Calculated properties

Formula & Space group & Theory & Real part ε$_{1}$ of the complex permittivity for 633 nm light & Im(ε) at 633 nm \\
\hline
InAg$_{6}$Sb & #25 & r2SCAN & -13 & 22 \\